compound  space group  functional  root-mean-square band velocity at E_F [10⁵ m/s]
CuAg2Zn3  P4/mmm  DFT-r2SCAN  13.71